Calculated properties

Calculations on the band of the O-H stretch of weakly hydrogen-bonded OH bonded to Si (the lower in wavenumber of 2 such; one mode per cell) at the reacting site before the step O-H* + Hf(MeCp)2Me(OMe) → O-Hf(MeCp)2Me* + MeOH on hydroxylated α-cristobalite SiO2(101) (single silanols, 4.9 OH/nm²) (A_cell = 1.6 nm²) with GGA-PBEsol yield an average length of the stretching bonds of 0.985 angstrom.